Q: What does r2SCAN+U give for Zn$_9$Mn$_3$(PO$_4$)$_8$ (P$\bar{1}$, no. 2)?
A: The elastic constant (C24) is -6.5 GPa, the elastic constant (C25) is 5.8 GPa, the elastic constant (C26) is 7.8 GPa, the elastic constant (C34) is -11.1 GPa, the elastic constant (C35) is 5.1 GPa and the elastic constant (C36) is 7.8 GPa.

Q: What does r2SCAN+rVV10 give for ZnInGeAs$_3$ (Cm, no. 8)?
A: The elastic constant (C46) is -9.2 GPa.

Task: estimate the r2SCAN meta-GGA result for Ti$_4$Rh$_3$Cu$_4$ (Immm, no. 71).
Answer: elastic constant (C44) 75.2 GPa, elastic constant (C55) 54.1 GPa and elastic constant (C66) 113 GPa

Q: What does r2SCAN meta-GGA give for Ba$_4$LaIr$_3$O$_{12}$ (C2/m, no. 12)?
A: The elastic constant (C44) is 26.8 GPa, the elastic constant (C55) is 35.2 GPa, the elastic constant (C66) is 33.7 GPa, the elastic constant (C15) is 19.8 GPa, the elastic constant (C25) is -0.9 GPa and the elastic constant (C35) is -8.9 GPa.

Q: What does r2SCAN meta-GGA give for Zr$_3$NiRhPtAl$_3$ (P$\bar{6}$, no. 174)?
A: The elastic constant (C11) is 238 GPa, the elastic constant (C12) is 92.2 GPa, the elastic constant (C13) is 145 GPa, the elastic constant (C33) is 181 GPa and the elastic constant (C44) is 94.9 GPa.

Task: estimate the r2SCAN meta-GGA result for Ba3In5 (Cmcm).
Answer: elastic constant (C44) 17.2 GPa, elastic constant (C55) 30.0 GPa and elastic constant (C66) 21.5 GPa

Q: What does r2SCAN meta-GGA give for Pd$_5$Bi (C2/m, no. 12)?
A: The elastic constant (C44) is 34.6 GPa, the elastic constant (C55) is 34.5 GPa, the elastic constant (C66) is 41.5 GPa, the elastic constant (C15) is 18.9 GPa, the elastic constant (C25) is -20.8 GPa and the elastic constant (C35) is 4.3 GPa.

Task: estimate the r2SCAN meta-GGA result for Ti$_6$RhSn$_2$ (P$\bar{6}$2m, no. 189).
Answer: elastic constant (C11) 202 GPa, elastic constant (C12) 110 GPa, elastic constant (C13) 90.8 GPa, elastic constant (C33) 173 GPa and elastic constant (C44) 82.1 GPa

Task: estimate the r2SCAN meta-GGA result for Zr$_2$Rh$_3$Ir$_3$ (Pmmm, no. 47).
Answer: elastic constant (C11) 397 GPa, elastic constant (C12) 204 GPa, elastic constant (C13) 179 GPa, elastic constant (C22) 386 GPa, elastic constant (C23) 189 GPa and elastic constant (C33) 402 GPa

Q: What does r2SCAN meta-GGA give for Sr5Ge2 (C2/c)?
A: The elastic constant (C44) is 19.4 GPa, the elastic constant (C55) is 19.1 GPa, the elastic constant (C66) is 13.6 GPa, the elastic constant (C15) is 2.2 GPa, the elastic constant (C25) is -3.2 GPa and the elastic constant (C35) is 3.9 GPa.

Task: estimate the r2SCAN meta-GGA result for Sr$_3$Zn$_3$Ga$_2$ (Cmcm, no. 63).
Answer: elastic constant (C11) 79.2 GPa, elastic constant (C12) 27.2 GPa, elastic constant (C13) 22.1 GPa, elastic constant (C22) 66.3 GPa, elastic constant (C23) 9.2 GPa and elastic constant (C33) 63.3 GPa

Q: What does r2SCAN meta-GGA give for Pr$_2$(HPO$_3$)$_3$·H$_2$O (P2$_1$/c, no. 14)?
A: The elastic constant (C46) is -0.5 GPa.